Calculated properties

Dy2O3 (Ia-3), Dy-site Ag, on the 8a site with 6 O neighbours at a mean 2.28 Å, with the pure elements as reservoirs | HSE06 (remark: the guest's 4f shell is frozen; not checked against measurements) | ΔH_f (E_F = E_VBM + E_g/2) 9.47 eV | favored charge state for the Fermi level at the gap center -2 e | E_f(q = +2, E_F = E_VBM) 8.91 eV | E_f(q = +1, E_F = E_VBM) 9.56 eV | E_f(q = 0, E_F = E_VBM) 10.63 eV | E_f(q = -1, E_F = E_VBM) 12.44 eV
amorphous 2:3:1 indium-gallium-zinc oxide, In atom (bonded to 6 O; 3.87 Å from the defect) at an O vacancy with one H 2.9 Å away (charge -1; as H on metal; the missing O was bonded to 1 In and 2 Ga; the metals nearest to the vacant site are Ga at 1.4 Å, Ga at 1.6 Å, In at 2.2 Å, Ga at 2.8 Å and Ga at 3.5 Å) | HSE06 on r²SCAN geometries (remark: such values missed their lab check, which had only other elements; a learned potential made the glass; metals trap two of the electrons, and in HSE06 such forms are almost never as stable as charge +1) | ¹¹⁵In C_Q 312 MHz
hydroxyl-terminated α-Al2O3(0001) at a bridging OH coverage of 15.3 nm⁻², surface O atom (bonded to H, and to Mo of the adsorbate; donating an H bond to O; 0.9 Å above the adsorbate-free surface's top heavy atom) beside reacted MoCl5 (turned into Cl5HMoO (with OH from the slab, with no bond to the surface)), adsorbed at an areal density of 0.73/nm² | r²SCAN on r²SCAN+rVV10 geometries (remark: other products may be lower) | initial-state Bader charge of O (no core hole) -1.19 e | Bader atomic charge q(O) in the core-hole final state, hole charge counted -0.80 e
AlTi2N (P63/mmc), Cl_i, HCl and H2 partial pressures of 1 bar each, compound formation neglected | RPBE on rescaled r²SCAN geometries (remark: not checked against measurements) | log10 of the chlorine solubility (atoms per host atom) at 100 °C -49.8 | log10 of the chlorine solubility (atoms per host atom) at 400 °C -30.2 | log10 of the chlorine solubility (atoms per host atom) at 800 °C -21.0
C (Fd-3m), C-site Bi at the (111) ISF, q = 0, including its carrier, as in heavily doped material | r2SCAN | magnetic moment of Bi at the site nearest the fault plane 0.15 Bohr magnetons | μ(Bi) far from the fault 0.14 Bohr magnetons
alpha-quartz SiO2, V_O-Mg_Si pair, total magnetic moment 0 μB for q = 0 and 1 μB for q = -1, metastable configuration at q = -1 | HSE06 (remark: other motions may carry the capture; one vibration describes it poorly; from an extrapolated curve; such barriers missed their lab check, and real ones can be far lower) | Marcus barrier for hole capture in charge state -1 0.39 eV
O vacancy near the interface of HfO2/SiO2 on Si(001) (model 2), located 1.1 Å into the amorphous HfO2 film from interface 3, the second SiO2/HfO2 interface, bonded to 2 Hf atoms and 1 Si atoms | r2SCAN (remark: one site in one model; shallow levels aren't counted; includes a wider rearrangement of the stack; a lower structure may be missing) | q(E_F = E_VBM), Si 2 e | stable charge state at the Si CBM 0.00 e
beta-Ga2O3 (C2/m), Ca on Ga's site next to interstitial H, charge +1, spin 1/2, on the Ga site with 6 O at a mean 2.00 Å, about C1 symmetry, nucleus: O with 3 Ga at 1.86 to 1.95 Å, 2.77 Å from the atom with the most spin | DD-PBE0 on HSE06 geometries | ¹⁷O isotropic hyperfine coupling constant -7.40 MHz | anisotropic ¹⁷O hyperfine coupling constant b (A∥ = a + 2b) -6.66 MHz | ¹⁷O quadrupolar coupling constant C_Q 6.71 MHz | site spin magnetisation (Voronoi-cell integration) 0.035 electrons
pristine (110) surface of rutile TiO2, ordered monolayer of the carboxylic acid C5H10O2 (R-COOH → RCOO* + H*, R = butyl, H* on a surface anion) | optB88-vdW on rev-vdW-DF2 geometries (remark: not checked against measurements; sensitive to the slab's thickness; a small difference, which magnifies errors; at one density or more, protons moved, so the layer isn't quite the equation's product) | ΔE_rxn per additional molecule for a coverage change from 2.61 to 3.49 nm⁻² (exothermic if negative) -1.5 eV
Cl diffusion along the Σ13 (320)[001] symmetric tilt grain boundary in fcc Cu | PBEsol (remark: the same calculation in r2SCAN missed its lab check; may depend on the cell's width) | E_m(Cl_i) along [001], interstitial or interstitialcy 0.84 eV | E_m(Cl_i) along [2-30], interstitial or interstitialcy 1.43 eV
an O vacancy near the interface of amorphous SiO2 on β-Ga2O3(-201), 1.7 Å into the β-Ga2O3 from interface 1, total charge +2, reaction: H in the O vacancy + H on a nearby anion → the vacancy + H2 | HISS + transition-state theory with a kT/h prefactor (remark: one path at one site in one model; not checked against measurements) | base-10 logarithm of the reverse rate constant (s⁻¹) including zero-point energy at 125 °C 5.8 | base-10 logarithm of the reverse rate constant (s⁻¹) including zero-point energy at 400 °C 8.9
single Co adatom on Mo(110) with Ga in a quarter of its top layer | r²SCAN+rVV10 (remark: the added element's arrangement is assumed) | nearest-neighbor Mo distance at the saddle point of the minimum-barrier hop 2.31 angstrom | adatom z coordinate at the saddle point of the easiest hop, with the clean surface's topmost atom at z = 0 1.66 angstrom | Bader charge at the saddle point for the most favorable hop -0.10 e | abs(m_s) of the adatom from Hirshfeld partitioning, saddle point of the lowest-barrier hop 2.07 Bohr magnetons
(0001) face of beta-Si3N4 carrying 6.0 OH and 6.0 NH groups per square nanometer, etch step (*N)2(*NH)SiF + HF(g) → (*N)2SiF2···*NH2 (HF adding across the Si-N back bond (to *NH)), lateral cell size: 1.50 nm² | transition-state theory on RPBE//r²SCAN+rVV10 (remark: r2SCAN+rVV10 missed its lab check on barriers; the surface is metastable, as it has a lower form) | log10 k (k in s⁻¹, reaction from the adsorbed state, 25 °C) -14.7 | log10 k (k in s⁻¹, reaction from the adsorbed state, 250 °C) -3.1
MoH2Cp2 adsorbed on Si-terminated tetragonal MoSi2(112) precovered with 3.6 N(CH3)2 per nm², periodic surface cell of 1.65 square nanometres | rev-vdW-DF2 | net atoms-in-molecules (AIM) charge of the adsorbate 0.03 e | adsorption-induced work function shift Δφ -0.56 eV | highest harmonic vibrational frequency of the adsorbate 3170 cm-1
m-ZrO2, Mn_Zr, charge 0, spin 3/2, about C1 symmetry, nucleus: O with 1 Mn at 1.93 Å and 2 Zr at 2.18 to 2.21 Å, 1.93 Å from the atom with the most spin | HSE06 | ¹⁷O isotropic hyperfine coupling constant 2.08 MHz | anisotropic ¹⁷O hyperfine coupling constant b (A∥ = a + 2b) 5.15 MHz | ¹⁷O quadrupolar coupling constant C_Q -5.91 MHz | EFG asymmetry parameter η 0.24 | site spin magnetisation (Voronoi-cell integration) -0.021 electrons | s-projected spin magnetization within the atom's PAW sphere -0.001 electrons
pristine RuAl(110), ordered monolayer of the thiol C6H6S (R-SH → RS* + ½ H2, R = phenyl), surface density 3.19 molecules per nm², 2 in each cell | rev-vdW-DF2 (remark: not checked against measurements; r2SCAN+rVV10's magnetism here may be an artefact) | substrate workfunction (WF) before SAM deposition 4.95 eV
initially bare Si(100), with buckled dimers (p(2×2)), after adding 10.2 Cl per nm², one impact of a neutral 35 eV Ar atom, incident along the normal, aimed at a point 0.1 Å from the middle of the widest gap between the top atoms, on a line that passes 0.29 Å from Cl 1.1 Å below the top and 0.60 Å from Si 3.0 Å below the top, slab at 0 K | r²SCAN molecular dynamics (remark: not checked against measurements; one trajectory, not a mean) | reflected Ar kinetic energy 0.51 eV | fraction of incident energy retained by the reflected Ar 1.5 % | angle of reflection θ_r of Ar relative to the normal 35 ° | angle between the incident and final velocities of the scattered Ar 145 °
vapor-phase oxidative addition (OA) step W(CO)5 + H2S → WH(SH)(CO)5 | transition-state theory with Eckart tunneling on r²SCAN-D4//ωB97X-D3(BJ) (remark: the same calculation in ωB97M-V missed its lab check on rates; overstated, as the saddle lies below the reactants; may be far slower at low pressure) | log10 of the high-pressure-limit rate constant (cm³ molecule⁻¹ s⁻¹) at 100 °C -10.3 | log10 of the high-pressure-limit rate constant (cm³ molecule⁻¹ s⁻¹) at 200 °C -10.8 | log10 of the high-pressure-limit rate constant (cm³ molecule⁻¹ s⁻¹) at 300 °C -11.1 | log10 of the high-pressure-limit rate constant (cm³ molecule⁻¹ s⁻¹) at 400 °C -11.3
gaseous P(SMe)3, name: tris(methanethiolato)phosphine | binary-encounter-Bethe (BEB) theory on Hartree-Fock orbitals with an ωB97M-V threshold (remark: this method missed its lab check) | peak electron-impact TICS 23.1 Å²
the gas-phase dissociative electron attachment e⁻ + LaEt2(NH2) → LaEt2⁻ (rearranged) + NH2 | ωB97M-V//ωB97X-D3(BJ) (remark: not checked against measurements) | thermodynamic energy threshold E_thr at 0 K 3.58 eV
CaF2 (Fm-3m), Ni–vacancy pair moving on the Ca sublattice, path: the lowest for long-range travel, charge -2 | r2SCAN (remark: a rival form or path lies close; the supercell may bias an open shell's anisotropy; not checked against measurements) | E_m(ΔV/V_0 = -1.5%, hydrostatic strain) 1.665 eV | E_m(ΔV/V_0 = +1.5%, hydrostatic strain) 1.485 eV | lowest migration barrier over all orientations under -2% biaxial strain in the (001) plane 1.561 eV | lowest migration barrier over all orientations under +2% biaxial strain in the (001) plane 1.320 eV | migration energy at -1% strain under uniaxial stress along [110], most favorable orientation 1.534 eV | migration energy at +1% strain under uniaxial stress along [110], most favorable orientation 1.532 eV
(111) face of TiN with NH filling all positions of the missing next nitrogen layer, surface N atom (bonded to 3 Ti, and to Si of the adsorbate; 0.2 Å above the adsorbate-free surface's top heavy atom) beside the adsorbed product of the step N-H* + SiCl4 → N-SiCl3* + HCl, adsorbed at an areal density of 1.08/nm² | RPBE ΔSCF on r²SCAN+rVV10 geometries (remark: its lab check passed, but had no case like this; an idealized termination; the product may have lower forms) | BE(N 1s) relative to the Fermi edge with single-line experimental calibration 396.82 eV | N 1s core-level shift with respect to the substrate line -0.39 eV
aqueous H2O2/F⁻ oxidation of the Si-H bond of Si(OH)3-H, 3 additional explicit water molecules, 1 M preassociated etchant, stepwise oxidation | DLPNO-CCSD(T)/CBS//B3LYP-D4 plus ωB97M-V/SMD solvation (remark: this method missed its lab check; the change with temperature is unreliable) | lg(k/s⁻¹) per bond from Eyring theory at 80 °C and c(preassociated etchant) = 1 mol/L -2.0
Al2O3 on 4H-SiC(0001), O atom (bonded to 3 Al at 1.74 to 1.92 Å; 2.2 Å from the defect's centre; 5.0 Å into the amorphous Al2O3 from the interface at the Si face (0001) of 4H-SiC) at an O vacancy (charge +2; 5.3 Å into the amorphous Al2O3 from the interface at the C face (000-1) of 4H-SiC) in a stack | HSE06 (remark: one small model of the interface; includes a wider rearrangement of the stack) | q_O (IAO, ground state) -0.89 e
amorphous 5:1:3 indium-gallium-zinc oxide, In atom (with a share of the trapped electrons; neighbours O at 2.08, 2.10, 2.13 and 2.30 Å; nearest metal In at 2.94 Å; 3.59 Å from the defect) at interstitial H (charge -1; as a hydroxyl; nearest metals Zn at 2.3 Å, Zn at 2.4 Å, In at 2.5 Å, Zn at 2.7 Å and Ga at 2.8 Å) | r2SCAN (remark: such values missed their lab check, which had only other elements; a learned potential made the glass; the structure isn't a minimum in HSE06; it may ionize in a larger cell; metals trap two of the electrons, and in HSE06 such forms are almost never as stable as charge +1; includes a lasting rearrangement of the glass; the sign means little, as η is near 1) | ¹¹⁵In C_Q -77 MHz | EFG asymmetry parameter η 0.72
Si0.5Ge0.5(100)-(2×1), with one H on each dimer atom, band of the Hf-Si stretch of Si bonded to three Ge and Hf (mixed with the motion of the slab's own bonds; one mode per cell) at the reacting site after the step Si-H* + HfCl4 → Si-HfCl3* + HCl, 1.2 nm² cell | PBEsol (remark: not checked against measurements; one random arrangement of the alloy; the product may have lower forms; less sure, as it couples to atoms that were held; rough, from few k-points) | IR intensity per cell summed over both in-plane directions 24 km/mol
the fourth intermediate in the aqueous cleavage of the Si-O bond of SiF3-OSi(OH)3 (a cluster model of SiO2) by OH⁻, 6 further explicit waters, etchant at 1 mol/L, associative path; at this point: adduct | B3LYP-D4/C-PCM | Si–O distance to the leaving group 1.756 angstrom
amorphous In-Ga-O with In:Ga = 1:5, In atom (bonded to 5 O; 3.56 Å from the defect) at an O vacancy (charge 0; the missing O was bonded to 1 In and 2 Ga; nearest metals Ga at 1.5 Å, In at 1.8 Å, Ga at 2.3 Å, Ga at 3.2 Å and Ga at 3.4 Å) | r2SCAN (remark: such values missed their lab check, which had only other elements; a learned potential made the glass) | ¹¹⁵In C_Q 135 MHz | EFG asymmetry parameter η 0.52
GaAs, O_As-Ga_As pair, charge 0, spin 1/2, about C1 symmetry, nucleus: Ga with 3 As at 2.44 to 2.49 Å and 1 Ga at 2.50 Å, 2.5 Å from the atom with the most spin | HSE06 | site spin magnetisation (Voronoi-cell integration) 0.194 electrons | s-projected spin magnetization within the atom's PAW sphere 0.033 electrons | N_p↑ − N_p↓ in the atom's PAW sphere 0.142 electrons | d-orbital spin population in the atom's PAW sphere 0.010 electrons
gaseous FeH(CO)4, name: tetracarbonylhydridoiron | binary-encounter-Bethe (BEB) theory on Hartree-Fock orbitals with an ωB97M-V threshold (remark: not checked against measurements; its ionization threshold is unsure) | Maxwell-averaged electron ionisation rate coefficient ⟨σv⟩ at T_e = 2 eV 2.2e-16 m³/s | Maxwell-averaged electron ionisation rate coefficient ⟨σv⟩ at T_e = 3 eV 1.6e-15 m³/s | Maxwell-averaged electron ionisation rate coefficient ⟨σv⟩ at T_e = 5 eV 1.1e-14 m³/s
MoF6* → MoF5* + F* on Cl-precovered, Si-terminated Mo3Si(110) (7.4 Cl/nm²), periodic surface cell of 1.35 square nanometres | RPBE//rev-vdW-DF2 (remark: the layer rearranges into a higher form than its reference, and a lower one may exist; any barrier to entering the layer is left out; the top lies below the separated reactants or products) | TS energy vs. gas-phase reactant 0.44 eV
c-BN, B_i, total magnetic moment 0 μB for q = +1 and 1 μB for q = 0, metastable configuration at q = 0 | HISS (remark: other motions may carry the capture; such barriers missed their lab check, and real ones can be far lower) | ΔE_b for e⁻ capture (Marcus), initial charge state +1 0.24 eV